At the r²SCAN with spin-orbit coupling level, CaBi (P6<sub>3</sub>/mmc, no. 194) (element: Bi) shows a Bi EFG V<sub>zz</sub> of 89.71 10²¹ V/m², an asymmetry parameter of the electric field gradient at the bismuth site of 0.00, a ²⁰⁹Bi quadrupole coupling constant of 915.4 MHz and a highest ²⁰⁹Bi NQR frequency of 152.6 MHz.